Computed values

DFT (LDA) run on MgS (P63mc), -2.4% biaxial strain in the (0001) plane finished: calculated minimum direct band gap = 3.410 eV
DFT-PBE run on InBAl2N4 (P3m1) finished: theoretical density = 4.539 g/cm^3, nearest-neighbor distance averaged over all atoms = 1.808 Å, unit-cell parameter a = 3.121 Å, lattice constant c = 10.22 Å, ⟨dNN⟩ (B site, 4-fold coordination) = 1.784 Å
DFT-PBEsol run on orthorhombic NbMnIrNi (Pmm2) finished: magnetic moment = 0.00 μ_B/atom
MS2 run on rhombohedral ordered W0.5Mo0.5 (R-3m) (remark: doubtful: it includes the strain energy of another functional's geometry) finished: structural energy difference relative to the P21/m form = 419.5 meV atom⁻¹
DFT-r2SCAN run on trigonal MoTiTe4 (P-3m1) (remark: doubtful: it includes the strain energy of another functional's geometry) finished: formation energy from the elements = -0.45 eV atom⁻¹
PBE+U run on orthorhombic EuMoC4 (Pbam) finished: largest on-site spin moment = 6.740 μ_B
DFT-PBEsol run on InAg7O4 (C2/m) finished: formation energy from the elements = -0.14 eV atom⁻¹
DFT-r2SCAN run on orthorhombic Be2ZnF6 (C222), biaxial ε∥ = +2.4%, (001) plane finished: CBM effective mass = 0.77 mₑ
DFT-PBEsol run on monoclinic Ru2RhAl (P2/m), 5 GPa finished: cell volume per atom = 13.2 Å³/atom
PET-OMat-S (machine-learned potential) run on cubic MgScAgTl (F-43m) finished: polycrystalline longitudinal sound velocity = 3.572 km s⁻¹, transverse elastic wave velocity in the polycrystal = 1.874 km s⁻¹, Debye temperature from elastic wave velocities = 226.1 K
LAK run on trigonal Pt2SSe2Te (P3m1) finished: density of states N(E) averaged over approximately EF ± 0.2 eV = 0.510 states/eV per atom
PBEsol+D3(BJ)-ATM run on B3 BeS, -1% [001] uniaxial strain finished: mean high-frequency relative permittivity = 5.434, n∞ (orientational average) = 2.331, optical birefringence (extraordinary minus ordinary) = -0.009
DFT-PBEsol run on cubic ZrN, +1.5% [001] uniaxial strain finished: density of states N(E) averaged over approximately EF ± 0.2 eV = 0.331 states/eV per atom, average Fermi velocity = 10.17 10⁵ m/s, energy difference ΔE with respect to the unstrained lattice = 3.991 meV atom⁻¹, tension-positive uniaxial stress = 7.453 GPa
PET-OMat-S (machine-learned potential) run on Sb2Te3, two-dimensional crystal finished: lowest zone-center optical phonon frequency (negative if imaginary) = 44.86 1/cm
rev-vdW-DF2 run on hexagonal SnO (P63mc) finished: formation energy from the elements = -1.03 eV atom⁻¹; vs measured: SnO (romarchite, P4/nmm): formation enthalpy -285.8 kJ/mol
RPBE run on orthorhombic Mg2ZrTiO6 (Amm2) finished: cell volume per atom = 14.4 Å³/atom
SCAN run on ScAlN2 (P4/mmm) finished: CBM effective mass = 0.28 mₑ
DFT-PBEsol run on Co3Cu (P-3m1), +1.5% biaxial strain in the (11-20) plane finished: density of states N(E) averaged over approximately EF ± 0.2 eV = 0.786 states/eV per atom, spin polarization around the Fermi energy = -58.56 %, largest on-site spin moment = 1.582 μ_B, ⟨σ∥⟩ (tension positive) = 5.726 GPa
DFT-PBE run on Ba2SbI (P4/mmm), +2.4% biaxial strain in the (001) plane finished: lowest zone-center optical phonon frequency (negative if imaginary) = 34.04 1/cm
rev-vdW-DF2 run on Ga4B2N3P3 (P3m1) finished: density of states N(E) averaged over approximately EF ± 0.4 eV = 0.149 states/eV per atom
DFT-PBEsol run on PtSSe, two-dimensional crystal (remark: doubtful) finished: ionization potential = 6.33 eV
MEAM (force field) run on B2 CoFe, 12 GPa (remark: without LO-TO splitting) finished: maximum zone-center phonon frequency (no LO-TO splitting) = 314 1/cm
DFT-PBE run on tetragonal Ca2Pb3SnSb2 (P-4m2), under +0.75% shear between [110] and [001] finished: density of states N(E) averaged over approximately EF ± 0.2 eV = 0.567 states/eV per atom, energy difference ΔE with respect to the unstrained lattice = 0.039 meV atom⁻¹, shear stress τ = 0.081 GPa
DFT-r2SCAN run on WMoS2Se2, sheet, +1.6% uniaxial strain along a shortest lattice vector finished: electron affinity (EA) = 4.20 eV